{"formula": "reaction 2 Ni(tmeda)Cl2(g) + 7 Al(CH3)3(g) → Ni2Al3(s) + 4 Al(CH3)2Cl(g) + 2 tmeda(g) + 13 CH3(g)", "case": "tmeda: tetramethylethylenediamine", "xc": "ωB97M-V with measured sublimation enthalpies and rev-vdW-DF2's formation energy of the solid", "remark": "this method missed its lab check", "ΔH_rxn(298 K) [eV]": 17.26}
{"formula": "reaction Ru(acac)2(CO)2(g) + 2 CH3CH2OH(g) → Ru(s) + 2 CH3CHO(g) + 9/2 C2H4(g) + 3 CO2(g)", "case": "acac: acetylacetonate", "xc": "CCSD(T) with measured sublimation enthalpies", "ΔH_rxn(298 K) [eV]": 3.03}
{"formula": "the reaction NiCp(NO)(g) + 4 SiH2I2(g) → NiSi2(s) + CpH(g) + 2 SiI4(g) + 7/2 H2(g) + NO(g)", "xc": "ωB97M(2) with measured sublimation enthalpies and rev-vdW-DF2's formation energy of the solid", "remark": "the same calculation in ωB97M-V missed its lab check", "ΔH_rxn(298 K) [eV]": -0.11}
{"formula": "the reaction Ir(EtCp)(chd)(g) + 69/2 N2O(g) → Ir(s) + 13 CO2(g) + 69/2 N2(g) + 17/2 H2O(g)", "case": "chd: 1,3-cyclohexadiene", "xc": "ωB97M(2) with measured sublimation enthalpies", "remark": "the same calculation in ωB97M-V missed its lab check", "ΔH_rxn(298 K) [eV]": -104.74}
{"formula": "overall reaction MoBr₄(g) + 4 SiH₃CH₃(g) = MoSi₂(s) + 2 SiBr₂(g) + 6 H₂(g) + 4 CH₃(g)", "xc": "ωB97M-V with measured sublimation enthalpies and rev-vdW-DF2's formation energy of the solid", "remark": "this method missed its lab check", "ΔH_rxn(298 K) [eV]": 6.35}
{"formula": "the reaction 2 MoOF4(g) + 3 HCHO(g) → Mo(s) + MoO2F2(g) + 3 CO(g) + 6 HF(g)", "xc": "ωB97M(2) with measured sublimation enthalpies", "remark": "the same calculation in ωB97M-V missed its lab check", "ΔH_rxn(298 K) [eV]": 0.64}
{"formula": "the reaction Pt(CH3)3Cp(g) + SiH3N(CH3)2(g) → PtSi(s) + CpH(g) + CH3NCH2(g) + 3/2 C2H4(g) + 3 H2(g)", "xc": "ωB97M-V with measured sublimation enthalpies and rev-vdW-DF2's formation energy of the solid", "remark": "this method missed its lab check", "ΔH_rxn(298 K) [eV]": -0.55}
{"formula": "reaction Rh(acac)3(g) + 7/2 CH3CH(CH3)OH(g) → Rh(s) + Hacac(g) + 7/2 CH3C(CH3)O(g) + 4 CH3CHO(g) + C2H4(g)", "case": "Hacac: acetylacetone (enol), acac: acetylacetonate", "xc": "ωB97M-V with measured sublimation enthalpies", "remark": "this method missed its lab check", "ΔH_rxn(298 K) [eV]": 2.60}